According to HSE06 ΔSCF on r²SCAN+rVV10 geometries, a Si atom (in Cl5Si2; bonded to 2 Cl and Si, and to Si of the surface) of reacted Si2Cl6 (split into Cl5Si2 (on Si) and Cl (on Si)) on bare Si(100) p(2×2) surface with tilted dimers (areal coverage of 0.85 per square nanometer) (remark: not checked against measurements; other products may be lower) has a core-level Si 2p3/2 binding-energy shift (relative to Si bonded to 3 Cl and Si in gaseous Si2Cl6) of -2.47 eV.
According to HSE06 ΔSCF on r²SCAN+rVV10 geometries, a Si atom (in a molecule with no bond to the surface; bonded to O and 3 C) of intact adsorbed SiMe3(OMe) on amorphous SiO2 surface at a coverage of 4.1 OH per nm² (areal coverage of 0.69 per square nanometer) (remark: not checked against measurements; one small patch, and a learned potential made the glass; the surface is metastable, as it has a lower form) has a core-level Si 2p3/2 binding-energy shift (relative to Si bonded to O and 3 C in gaseous SiMe3(OMe)) of -0.21 eV.
At the PBEsol ΔSCF on r²SCAN+rVV10 geometries level, a Si atom (in Cl4Si2; bonded to 2 Cl and Si, and to O of the surface) of reacted Si2Cl6 (split into Cl4Si2 (on O and Ru) and 2 × Cl (on Ru)) on Ru(0001)-p(2×2)-O (θ = 1/4, hcp sites) (areal coverage of 0.99 per square nanometer) (remark: not checked against measurements; other products may be lower) shows a core-level Si 2p3/2 binding-energy shift (relative to Si bonded to 3 Cl and Si in gaseous Si2Cl6, after adding the adsorbate-free surface's work function) of -2.41 eV.
At the r²SCAN ΔSCF on r²SCAN+rVV10 geometries level, a Si atom (in C6H15O3Si; bonded to 3 O, and to 2 O of the surface) of the adsorbed product of the step O-H* + Si(OEt)4 → O-Si(OEt)3* + EtOH on hydroxylated monoclinic HfO2(-111) surface (2.3 terminal OH/nm², 2.3 bridging OH/nm²) (areal coverage of 0.76 per square nanometer) (remark: not checked against measurements; the product may have lower forms) shows a core-level Si 2p3/2 binding-energy shift (relative to Si bonded to 4 O in gaseous Si(OEt)4) of -0.35 eV, an initial-state part of the Si 2p3/2 shift (relative to Si bonded to 4 O in gaseous Si(OEt)4) of 1.02 eV and a final-state (screening) part of the Si 2p3/2 shift (relative to Si bonded to 4 O in gaseous Si(OEt)4) of -1.37 eV.
According to PBEsol ΔSCF on r²SCAN+rVV10 geometries, a Si atom (in Cl3Si; bonded to 3 Cl, and to Cu of the surface) of reacted SiCl4 (split into Cl3Si (on Cu) and Cl (on Cu)) on clean Cu(111) (areal coverage of 1.14 per square nanometer) (remark: not checked against measurements; other products may be lower) has a core-level Si 2p3/2 binding-energy shift (relative to Si bonded to 4 Cl in gaseous SiCl4, after adding the adsorbate-free surface's work function) of -3.66 eV.
At the r²SCAN ΔSCF on r²SCAN+rVV10 geometries level, a Si atom (bonded to 4 Cl) of intact adsorbed SiCl4 on bare C54-TiSi2(001) (coverage 0.64 per nm²) (remark: not checked against measurements; the thin slab distorts; the surface is metastable, as it has a lower form; at best metastable, as a reacted form is lower) shows a core-level Si 2p3/2 binding-energy shift (relative to Si bonded to 4 Cl in gaseous SiCl4, after adding the adsorbate-free surface's work function) of -2.93 eV, an initial-state part of the Si 2p3/2 shift (relative to Si bonded to 4 Cl in gaseous SiCl4, after adding the adsorbate-free surface's work function) of 0.78 eV and a final-state (screening) part of the Si 2p3/2 shift (relative to Si bonded to 4 Cl in gaseous SiCl4, after adding the adsorbate-free surface's work function) of -3.71 eV.
At the PBEsol ΔSCF on r²SCAN+rVV10 geometries level, a Si atom (in SiH; bonded to H, and to 3 O of the surface) of reacted SiH2I2 (split into SiH (on O), H (on Al) and 2 × I (on Al)) on bare α-Al2O3(0001) (coverage 0.73 per nm²) (remark: not checked against measurements; other products may be lower) shows a core-level Si 2p3/2 binding-energy shift (relative to Si bonded to 2 H and 2 I in gaseous SiH2I2) of -1.44 eV.
According to r²SCAN ΔSCF on r²SCAN+rVV10 geometries, a Si atom (in ClSi; bonded to Cl, and to 3 Rh of the surface) of reacted SiH3Cl (split into ClSi (on Rh) and 3 × H (on Rh)) on clean Rh(111) (areal coverage of 1.01 per square nanometer) (remark: not checked against measurements; other products may be lower) has a core-level Si 2p3/2 binding-energy shift (relative to Si bonded to 3 H and Cl in gaseous SiH3Cl, after adding the adsorbate-free surface's work function) of -3.22 eV, an initial-state part of the Si 2p3/2 shift (relative to Si bonded to 3 H and Cl in gaseous SiH3Cl, after adding the adsorbate-free surface's work function) of 0.63 eV and a final-state (screening) part of the Si 2p3/2 shift (relative to Si bonded to 3 H and Cl in gaseous SiH3Cl, after adding the adsorbate-free surface's work function) of -3.85 eV.
According to PBEsol ΔSCF on r²SCAN+rVV10 geometries, a Si atom (bonded to 2 N and 2 C) of intact adsorbed SiMe2(NMe2)2 on amorphous InGaZnO4 surface at a coverage of 6.9 OH per nm² (areal coverage of 0.86 per square nanometer) (remark: not checked against measurements; one small patch, and a learned potential made the glass; the surface is metastable, as it has a lower form; a bond of the surface opens) has a core-level Si 2p3/2 binding-energy shift (relative to Si bonded to 2 N and 2 C in gaseous SiMe2(NMe2)2) of 0.09 eV.
According to r²SCAN ΔSCF on r²SCAN+rVV10 geometries, a Si atom (in ClSi; bonded to Cl, and to Ni and 2 Si of the surface) of reacted SiCl2 (split into ClSi (on Ni and Si) and Cl (on Si)) on bare (010) surface of NiSi (space group Pnma, b < a and b < c) (areal coverage of 0.89 per square nanometer) (remark: not checked against measurements; the thin slab distorts; the surface is metastable, as it has a lower form; other products may be lower) has a core-level Si 2p3/2 binding-energy shift (relative to Si bonded to 2 Cl in gaseous SiCl2, after adding the adsorbate-free surface's work function) of -4.76 eV, an initial-state part of the Si 2p3/2 shift (relative to Si bonded to 2 Cl in gaseous SiCl2, after adding the adsorbate-free surface's work function) of -0.84 eV and a final-state (screening) part of the Si 2p3/2 shift (relative to Si bonded to 2 Cl in gaseous SiCl2, after adding the adsorbate-free surface's work function) of -3.92 eV.
According to PBEsol ΔSCF on r²SCAN+rVV10 geometries, a Si atom (bonded to 4 Cl, and to Ir of the surface) of intact adsorbed SiCl4 on clean Ir(111) (areal coverage of 0.98 per square nanometer) (remark: not checked against measurements; at best metastable, as a reacted form is lower) has a core-level Si 2p3/2 binding-energy shift (relative to Si bonded to 4 Cl in gaseous SiCl4, after adding the adsorbate-free surface's work function) of -2.92 eV.
At the r²SCAN ΔSCF on r²SCAN+rVV10 geometries level, a Si atom (in C4H12NSi; bonded to 2 H and N, and to Co of the surface) of reacted SiH3(NEt2) (split into C4H12NSi (on Co and Si) and H (on Co and Si)) on bare CoSi2(111), ending in a Si-Co-Si trilayer (coverage 0.91 per nm²) (remark: not checked against measurements; other products may be lower) shows a core-level Si 2p3/2 binding-energy shift (relative to Si bonded to 3 H and N in gaseous SiH3(NEt2), after adding the adsorbate-free surface's work function) of -1.12 eV, an initial-state part of the Si 2p3/2 shift (relative to Si bonded to 3 H and N in gaseous SiH3(NEt2), after adding the adsorbate-free surface's work function) of 1.73 eV and a final-state (screening) part of the Si 2p3/2 shift (relative to Si bonded to 3 H and N in gaseous SiH3(NEt2), after adding the adsorbate-free surface's work function) of -2.85 eV.
At the RPBE ΔSCF on r²SCAN+rVV10 geometries level, a Si atom (bonded to 2 H and N, and to 2 Mo of the surface; one of 2 alike) of intact adsorbed trisilylamine on clean Mo(110) (areal coverage of 0.89 per square nanometer) (remark: not checked against measurements; partly dissociated, with a bond stretched by over 18%; at best metastable, as a reacted form is lower) shows a core-level Si 2p3/2 binding-energy shift (relative to Si bonded to 3 H and N in gaseous SiH3(NSi2H6), after adding the adsorbate-free surface's work function) of -2.11 eV.
At the RPBE ΔSCF on r²SCAN+rVV10 geometries level, a Si atom (in C4H12N2Si; bonded to 2 N, and to 2 Ru and Al of the surface) of reacted SiH2(NMe2)2 (split into C4H12N2Si (on Al and Ru) and 2 × H (on Ru)) on bare RuAl(110) (coverage 1.00 per nm²) (remark: not checked against measurements; other products may be lower) shows a core-level Si 2p3/2 binding-energy shift (relative to Si bonded to 2 H and 2 N in gaseous SiH2(NMe2)2, after adding the adsorbate-free surface's work function) of -1.63 eV.
According to PBEsol ΔSCF on r²SCAN+rVV10 geometries, a Si atom (in H9NSi3; bonded to 3 H and N) of reacted trisilylamine (rearranged) on clean TiN(100) (areal coverage of 0.86 per square nanometer) (remark: not checked against measurements; other products may be lower) has a core-level Si 2p3/2 binding-energy shift (relative to Si bonded to 3 H and N in gaseous SiH3(NSi2H6), after adding the adsorbate-free surface's work function) of -2.51 eV.
At the HSE06 ΔSCF on r²SCAN+rVV10 geometries level, a Si atom (in SiH2; bonded to 2 H, and to 2 N of the surface) of the adsorbed product of the step N-H* + N-SiH3* → (N)2SiH2* + H2 (earlier: SiH3(NiPr2) binds at N-H and loses NiPr2 as HNiPr2) on β-Si3N4(0001) (6.0 NH2/nm², 6.0 NH/nm²) (areal coverage of 0.67 per square nanometer) (remark: not checked against measurements; the product may have lower forms) shows a core-level Si 2p3/2 binding-energy shift (relative to Si bonded to 3 H and N in gaseous SiH3(NiPr2)) of -1.73 eV.